Crystal & Symmetry & Functional & Remark & Magnetic moment [μB/atom] \\
\hline
Ta3Ni & Pm-3n & DFT (PBE) & - & 0.0 \\
Zr2FeP2 & C2/m & r2SCAN meta-GGA & - & 0.0 \\
Y2Mg4Ga2Si & Pm & r2SCAN meta-GGA & - & 0.0 \\
BaMnNiP2 & P4/nmm & r2SCAN meta-GGA & - & 0.0 \\
ScCuPb & Pnma & r2SCAN meta-GGA & - & 0.0 \\
KPbBr3 & Cmcm & HSEsol & - & 0.0 \\
EuPt4Ag & F-43m & r2SCAN meta-GGA & the magnetic order is undecided & 1.1 \\
KCaBi & P4/nmm & DFT (PBE) & - & 0.0 \\